crystal & symmetry & system & method & remark & result \\
\hline
a-SiBCN containing 8 at.% H (Si$_{28}$B$_{24}$N$_{54}$C$_{8}$H$_{10}$ cell) & - & reaction Si-N + CH3OH → Si-OCH3 + H-N of one molecule with one Si-N bond, product, from one representative scissile bond (1.78 Å) with the attacked Si centre bound to 4 N and the leaving-group N bound to 3 Si at 111° and 122° to the scissile bond & r2SCAN+rVV10 & the glass is a bond-switching model & Bader charge on the attacked Si atom 3.10 e; Bader effective charge of the departing N atom -2.00 e; Bader charge of the molecule-derived O -1.42 e; QTAIM charge of the transferred H atom 0.46 e \\
reaction HCOOH* → COOH* + H* on Mo(110) with 1.1 toluene per nm² preadsorbed & - & surface cell area 1.75 nm² & RPBE//rev-vdW-DF2 & the barrier may be too high, as the path starts above the reactants' lowest state; any barrier to entering the layer is left out & energy of the activated complex relative to the reactant in the gas phase -0.40 eV \\
Al$_{2}$O$_{3}$/Al$_{0.25}$Ga$_{0.75}$N(0001) & - & O atom (bonded to 3 Al at 1.74 to 1.84 Å; 3.3 Å from the defect's centre; 1.4 Å into the amorphous Al2O3 from the interface at the N face (000-1) of Al0.25Ga0.75N) at an N dangling bond (backed by two Ga and one Al) with O in place of the N (charge 0; 1.2 Å into the Al0.25Ga0.75N from the interface at the N face (000-1) of Al0.25Ga0.75N) in a stack & PBEsol ΔSCF on HSE06 geometries & atoms' shifts narrowly missed their lab check; one small model of the interface; the glass has partly ordered & E$_{B}$ − ⟨E$_{B}$⟩ for O 1s (average taken inside the amorphous Al$_{2}$O$_{3}$ without the defect) 0.14 eV; initial-state term of the O 1s XPS chemical shift, measured from the mean peak position within the amorphous Al$_{2}$O$_{3}$ layer of the model without the defect 0.10 eV; ΔBE(O 1s), final-state component, w.r.t. avg. BE inside defect-free a-Al$_{2}$O$_{3}$ 0.04 eV \\
NbBr$_{5}$ on the CH$_{3}$-modified NbSi$_{2}$(10$\bar{1}$2) slab (silicon termination, initial CH$_{3}$ surface density 6.5 per nm²) & - & surface cell area 1.53 nm² & RPBE//rev-vdW-DF2 & the same calculation in rev-vdW-DF2 missed its lab check on clean surfaces; the surface itself rearranges; includes a transfer of charge that depends on the cell, and is probably overstated; it may split as it lands; may include a further rebuilding of the surface & E$_{ads}$ (negative if bound) -0.07 eV \\
gas-phase dissociative ionization e⁻ + FeCpMe(CO)2 → FeCpMe(CO)⁺ + CO + 2 e⁻ & - & - & r2SCAN-D4//ωB97X-D3(BJ) & not checked against measurements; a ground state's spin is unsure & thermodynamic threshold (T = 0 K) 9.08 eV \\
bixbyite In$_{2}$O$_{3}$ & - & $\mathrm{Cd_{In}}$ center, 6-coordinate In site, mean In–O bond length 2.19 Å, spin-only moments 1 μB (charge 0) and 0 μB (charge -1) & hybrid DFT (HSE06) & the host also self-traps holes; such barriers missed their lab check, and real ones can be far lower & Marcus activation energy for hole capture by the defect in charge state -1 0.04 eV \\
a-InGaZnO (In:Ga:Zn = 5:1:6) & - & Zn atom (bonded to 4 O; 2.86 Å from the defect) at an O vacancy (charge 0; the missing O was bonded to 2 In and 2 Zn; nearest metals In at 1.6 Å, In at 1.9 Å, Zn at 2.3 Å, Zn at 2.7 Å and Zn at 2.9 Å) & LAK on r2SCAN geometries & such values missed their lab check; a learned potential made the glass; the sign means little, as η is near 1 & electric quadrupole interaction constant C_Q(⁶⁷Zn) -13.1 MHz \\
amorphous ternary oxide containing indium and zinc in a mole ratio of 1 to 3 & - & H atom (of a hydroxyl; nearest O at 1.000 and 1.59 Å; its O has Zn at 1.97 Å (which has 5 O), Zn at 2.00 Å (4 O), Zn at 2.02 Å (4 O)) at interstitial H (charge -1; as a hydroxyl; nearest metals Zn at 2.2 Å, Zn at 2.4 Å, Zn at 2.5 Å, Zn at 2.5 Å and Zn at 2.6 Å) & HSE06 on r2SCAN geometries & such values missed their lab check, which had only other elements; a learned potential made the glass; it may ionize in a larger cell; metals trap two of the electrons, and in HSE06 such forms are almost never as stable as charge +1 & nuclear quadrupole coupling constant C_Q of ²H 0.184 MHz; electric-field-gradient (EFG) asymmetry η 0.06 \\
cleavage of the Si–Si bond in the Si cluster model Si(SiH$_{3}$)(OH)$_{2}$-SiH$_{3}$ by aqueous F⁻ & - & associative pathway, 4 additional explicit waters, etchant concentration 1 mol/L & ωB97M-V/SMD//B3LYP-D4 & this method missed its lab check; the change with temperature is unreliable & ΔG‡(80 °C, largest rise from reactants or any earlier minimum) 49.6 kJ mol⁻¹; decadic logarithm of the Eyring–Polanyi rate per bond in s⁻¹ at 80 °C with etchant at 1 mol dm⁻³ 5.5 \\
a-InGaZnO (In:Ga:Zn = 1:4:1) & - & In atom (bonded to 5 O and 1 H; to 6 O without the defect; 2.21 Å from the defect) at an O vacancy holding one H (charge +1; as H on metal; the missing O was bonded to 1 In, 1 Ga and 2 Zn; nearest metals Zn at 1.9 Å, Zn at 1.9 Å, In at 2.2 Å, Ga at 2.5 Å and Ga at 3.6 Å) & DFT (r2SCAN) & such values missed their lab check, which had only other elements; a learned potential made the glass & C_Q (e²qQ/h) of ¹¹⁵In 258 MHz; electric-field-gradient (EFG) asymmetry η 0.44 \\
CTi & Fm$\bar{3}$m & bound O–vacancy pair, with the vacancy on the C site,, O uptake from H$_{2}$O with H$_{2}$ evolution, at a site bordered by 6 Ti, counting the cost of creating the vacancy by moving one C to its elemental phase & DFT (r2SCAN) & not checked against measurements & solution energy without ZPE correction -2.00 eV; solution energy E$_{sol}$ including zero-point energy -2.23 eV \\
bare (111)-oriented copper surface & - & Ta atom (in C8H24N4Ta; bonded to 4 N, and to Cu of the surface) of the adsorbed product of the step Ta(NMe2)5 → Ta(NMe2)4* + NMe2*, 1.14 nm⁻² coverage & PBEsol ΔSCF on r2SCAN+rVV10 geometries & its lab check passed, but had no case like this; its calibration, in a metal, may not carry over; the product may have lower forms; less sure for a transition metal in a compound & Ta 4f7/2 core-level binding energy (CLBE, Fermi-level reference, aligned to one measured peak) 24.60 eV \\
O vacancy near the interface of Hf$_{0.5}$Zr$_{0.5}$O$_{2}$/SiO$_{2}$ on Si(001) & - & depth 1.3 Å in a-SiO$_{2}$ from interface 4, the lower face of Si(001), with 2 Si nearest neighbours & DFT (r2SCAN) & one site in one model; the same calculation in HSE06 missed its lab check & defect effective U parameter centered on charge state +1 -1.20 eV \\
zinc-blende ZnS(110), with one H2S for each top Zn, a third of them split into SH and H & - & loss peak (mostly the S-H stretch of hydrogen-bonded SH2 bonded to Zn; the higher in wavenumber of 2 such) in the infrared difference spectrum (after less before, reacting groups only, field normal to the surface, 20 cm-1 line width) of the step S-H* + MoO2Cl2 → S-MoO2Cl* + HCl, 1.2 nm² cell & r2SCAN+rVV10 & not checked against measurements; the product may have lower forms & decrease in IR intensity per cell (single-line equivalent, matched by peak height) 35 km/mol \\
gaseous FeCpEt(CO)2⁻ & - & doublet, anion of: dicarbonyl(cyclopentadienyl)(ethyl)iron & PBE0-D3(BJ)//ωB97X-D3(BJ) & - & quartet-state electronic energy with respect to the doublet state 0.21 eV \\
In dangling bond with two As and two O back-bonds close to the interface between Al$_{2}$O$_{3}$ and the In-terminated InAs(001) surface & - & 1.0 Å into the InAs from interface 1, the upper cation-terminated (001) face of InAs against Al2O3, total charge +1, reaction: In-H + H on an anion → bare In + H2 & DFT (r2SCAN) & one path at one site in one model; may include a change elsewhere in the stack; the reactants have a lower arrangement; only H's modes are counted, with one too many at the saddle; not checked against measurements & ΔZPE of the forward barrier for H -0.036 eV; ΔE$_{ZPE}$‡ (forward, D) -0.025 eV; zero-point vibrational energy correction to the reverse activation barrier, ordinary hydrogen (¹H) 0.088 eV; zero-point correction to the reverse barrier with deuterium 0.062 eV; ΔZPE of reaction for H -0.124 eV; ΔZPE of reaction for D -0.087 eV \\
Al$_{2}$Au & Fm$\bar{3}$m & $\mathrm{Sn_{Au}}$ center, chemical potentials bounded by the elemental phases or spontaneous vacancy formation, competing compounds not considered & optB86b-vdW on r2SCAN geometries & not checked against measurements & dissolution energy of Sn from bulk Sn (Au-rich) 2.12 eV; dissolution energy of Sn from bulk Sn (Al-rich) 0.80 eV \\
AlAs & - & $\mathrm{Cr_{Al}}$ center, total magnetization (μB): 3 for q = 0, 4 for q = -1 & HISS & - & mass-weighted atomic displacement between the relaxed 0 and -1 charge states 2.29 amu^½ Å; maximum atomic displacement between charge states 0 and -1 0.12 Å \\
SiH$_{2}$I$_{2}$ on the CH$_{3}$O-modified TaSi$_{2}$(10$\bar{1}$2) slab (silicon termination, initial CH$_{3}$O surface density 7.9 per nm²) & - & surface cell area 1.53 nm² & optB88-vdW//rev-vdW-DF2 & the same calculation in rev-vdW-DF2 missed its lab check on clean surfaces; the surface itself rearranges; the layer rearranges into a lower form than its reference; an adsorbed state may be short-lived; it may split as it lands; the layer has a lower arrangement that the search missed; the search may have missed a lower arrangement of the layer; may include a further rebuilding of the surface; it binds differently on the clean surface & weakening of adsorption relative to the clean surface (positive if weaker) 0.60 eV \\
gas-phase ligand exchange Ti(CH3)2Cp2 + AlCl3 → Ti(CH3)Cp2Cl + Al(CH3)Cl2 & - & - & ωB97X-D3(BJ) & - & r_Ti–Cl (new bond in product 1) 2.32 Å; Ti–Cl Mayer bond order in the first product (new bond) 1.06; Ti Hirshfeld charge (first product) 0.32 e; Al-C bond length in the second product (bond formed by the reaction) 1.93 Å; MBO(Al–C) for the new bond in the second product 1.13; charge on the aluminum centre in the second product by Hirshfeld partitioning 0.56 e \\
solid FeTi2(OiPr)9Cl & - & P$\bar{1}$ molecular crystal, primitive cell of 2 formula units, disorder represented by an ordered model & rev-vdW-DF2 & - & mean Fe–Cl bond distance 2.231 Å; mean Ti–O bond distance 1.994 Å; mean Fe–O bond distance 2.112 Å; mean bridged Fe-Ti distance 2.995 Å; mean Ti–Ti distance across the bridging ligands 3.076 Å; min. intermol. H-H dist. 2.16 Å \\
hexagonal La2O3 & P-3m1 & F on O's site next to a vacancy of O, in its lowest form at each charge & hybrid DFT (HSE06) & the supercell may bias an open shell's anisotropy; not checked against measurements & lowest of the three principal elastic dipole components, charge -1, Fermi level pinned to the VBM (positive = lattice dilation) 3.3 eV; median eigenvalue of P$_{ij}$ for q = -1 and E$_{F}$ = E$_{v}$ (positive = lattice expansion) 6.4 eV; maximum principal elastic dipole, charge -1, E$_{F}$ − E$_{VBM}$ = 0 (positive for expansion) 9.6 eV \\
reaction Pt(CH3)2(CO)2* + H* → Pt(CH3)(CO)2* + CH4* on Si-terminated PtSi(011) (axes b < a < c) precovered with 2.5 H per nm² & - & surface cell area 1.58 nm² & rev-vdW-DF2 & this method missed its lab check on clean surfaces' barriers & transition-state energy relative to that on the clean surface, both referenced to the gas phase 0.04 eV \\
clean Si0.75Ge0.25(001)-2×1 & - & band of the bend of SiH bonded to Ge and two Si (2 modes per cell) at the reacting site after the step Si2H6(g) → Si2H5* + H* (at the two atoms of one dimer (bare Si and bare Si)), 2.4 nm² cell & DFT (PBEsol) & not checked against measurements; the product may have lower forms & I$_{IR}$ per cell (E ⊥ surface) 0.1 km/mol \\